Simulation summary

ordered Hg0.25Zn0.75Se0.5Te0.5 (R3m, no. 160), uniaxial strain ε = +2% along [1-100] by hybrid DFT (HSE06) -> calculated VBM–CBM gap 0.4 eV